Calculated properties

## amorphous indium gallium zinc oxide with an atomic ratio of In:Ga:Zn = 2:1:3, O atom (bonded to 2 In, 1 Ga and 1 Zn; to 1 In, 1 Ga and 1 Zn without the defect; 3.79 Å from the defect) at an O vacancy holding one H (charge +1; as H on metal; the missing O was bonded to 1 In, 1 Ga and 1 Zn; nearest metals Zn at 1.9 Å, In at 2.2 Å, In at 3.0 Å, Zn at 3.1 Å and Zn at 3.1 Å)
HSE06 on r2SCAN geometries results
remark: such values missed their lab check; a learned potential made the glass; includes a lasting rearrangement of the glass
oxygen-17 quadrupolar coupling C_Q: 3.50 MHz